{"formula": "Mg3PtO2(BO3)2", "sg": "C2/m", "xc": "r²SCAN shifted to the HSE06 gap", "long-wavelength refractive index": 1.93, "electronic part of the relative permittivity (εel)": 3.72, "index of refraction at 589 nm": 1.98, "birefringence in the long-wavelength limit": 0.096, "double refraction for 589 nm light": 0.110, "constringence": 25}
{"formula": "chromium trioxide", "sg": "Pnma", "xc": "r²SCAN+rVV10 shifted to the HSE06 gap", "long-wavelength refractive index": 2.26, "electronic part of the relative permittivity (εel)": 5.09, "index of refraction at 589 nm": 2.40, "birefringence in the long-wavelength limit": 0.239, "double refraction for 589 nm light": 0.245, "direct optical absorption onset E_onset at 1 μm⁻¹ [eV]": 3.00, "lab value": "CrO3 (Ama2): refractive index = 1.634 (film, at 193 nm)"}
{"formula": "InGe2TaO8", "sg": "I-4m2", "xc": "r²SCAN shifted to the HSE06 gap", "long-wavelength refractive index": 1.98, "electronic part of the relative permittivity (εel)": 3.91, "index of refraction at 589 nm": 2.01, "birefringence in the long-wavelength limit": 0.093, "double refraction for 589 nm light": 0.097, "constringence": 40}
{"formula": "La(CN2)F", "sg": "Cmcm", "xc": "r²SCAN shifted to the HSE06 gap", "long-wavelength refractive index": 2.01, "electronic part of the relative permittivity (εel)": 4.02, "index of refraction at 589 nm": 2.05, "birefringence in the long-wavelength limit": 0.423, "double refraction for 589 nm light": 0.470, "constringence": 29}
{"formula": "TlAgZrCl6", "sg": "P-31c", "xc": "r²SCAN+rVV10 shifted to the HSE06 gap", "long-wavelength refractive index": 1.90, "electronic part of the relative permittivity (εel)": 3.62, "index of refraction at 589 nm": 1.96, "birefringence in the long-wavelength limit": 0.023, "double refraction for 589 nm light": 0.029, "constringence": 19}
{"formula": "Na6PtF12", "sg": "P-1", "xc": "r²SCAN shifted to the HSE06 gap", "long-wavelength refractive index": 1.66, "electronic part of the relative permittivity (εel)": 2.74, "index of refraction at 589 nm": 2.25, "birefringence in the long-wavelength limit": 0.508, "double refraction for 589 nm light": 1.702, "direct optical absorption onset E_onset at 1 μm⁻¹ [eV]": 2.14}
{"formula": "KNa2IrBr6", "sg": "R3", "xc": "r²SCAN+rVV10 shifted to the HSE06 gap", "long-wavelength refractive index": 1.87, "electronic part of the relative permittivity (εel)": 3.50, "index of refraction at 589 nm": 1.93, "birefringence in the long-wavelength limit": 0.010, "double refraction for 589 nm light": 0.015, "constringence": 19}
{"formula": "MgMoO4·H2O", "sg": "P-1", "xc": "r²SCAN shifted to the HSE06 gap", "long-wavelength refractive index": 1.81, "electronic part of the relative permittivity (εel)": 3.28, "index of refraction at 589 nm": 1.85, "birefringence in the long-wavelength limit": 0.034, "double refraction for 589 nm light": 0.037, "constringence": 33}
{"formula": "Ca3Mn2W2O12", "sg": "P1", "xc": "r²SCAN+U shifted to the HSE06 gap", "long-wavelength refractive index": 2.19, "electronic part of the relative permittivity (εel)": 4.80, "index of refraction at 589 nm": 2.28, "birefringence in the long-wavelength limit": 0.127, "double refraction for 589 nm light": 0.156, "constringence": 16}
{"formula": "C12H10BrCuN6", "sg": "P-1", "xc": "r²SCAN+rVV10 shifted to the HSE06 gap", "long-wavelength refractive index": 1.93, "electronic part of the relative permittivity (εel)": 3.71, "index of refraction at 589 nm": 2.05, "birefringence in the long-wavelength limit": 0.434, "double refraction for 589 nm light": 0.553, "direct optical absorption onset E_onset at 1 μm⁻¹ [eV]": 2.52}
{"formula": "Pb2CuUS5", "sg": "Cmc21", "xc": "r²SCAN shifted to the HSE06 gap", "long-wavelength refractive index": 2.99, "electronic part of the relative permittivity (εel)": 8.92, "index of refraction at 589 nm": 3.50, "birefringence in the long-wavelength limit": 0.247, "double refraction for 589 nm light": 0.431, "direct optical absorption onset E_onset at 1 μm⁻¹ [eV]": 1.56}
{"formula": "C4H14N2O10Te2V2", "sg": "P21/c", "xc": "r²SCAN+U+rVV10 shifted to the HSE06 gap", "long-wavelength refractive index": 1.91, "electronic part of the relative permittivity (εel)": 3.66, "index of refraction at 589 nm": 1.96, "birefringence in the long-wavelength limit": 0.078, "double refraction for 589 nm light": 0.095, "constringence": 25}
{"formula": "C8H6ClNO4", "sg": "P-1", "xc": "r²SCAN+rVV10 shifted to the HSE06 gap", "long-wavelength refractive index": 1.79, "electronic part of the relative permittivity (εel)": 3.22, "index of refraction at 589 nm": 1.85, "birefringence in the long-wavelength limit": 0.414, "double refraction for 589 nm light": 0.473, "constringence": 19}
{"formula": "Rb4V6O12(TeO6)(TeO3)2", "sg": "R-3c", "xc": "r²SCAN shifted to the HSE06 gap", "long-wavelength refractive index": 1.91, "electronic part of the relative permittivity (εel)": 3.67, "index of refraction at 589 nm": 1.97, "birefringence in the long-wavelength limit": 0.022, "double refraction for 589 nm light": 0.022, "constringence": 23}
{"formula": "PbBi6PtI12", "sg": "R-3", "xc": "r²SCAN+rVV10 shifted to the HSE06 gap", "long-wavelength refractive index": 2.90, "electronic part of the relative permittivity (εel)": 8.39, "index of refraction at 589 nm": 3.69, "birefringence in the long-wavelength limit": 0.045, "double refraction for 589 nm light": 0.263, "direct optical absorption onset E_onset at 1 μm⁻¹ [eV]": 2.10}
{"formula": "MnSnTeO6", "sg": "P321", "xc": "r²SCAN+U shifted to the HSE06 gap", "long-wavelength refractive index": 1.95, "electronic part of the relative permittivity (εel)": 3.81, "index of refraction at 589 nm": 2.00, "birefringence in the long-wavelength limit": 0.036, "double refraction for 589 nm light": 0.035, "direct optical absorption onset E_onset at 1 μm⁻¹ [eV]": 3.11}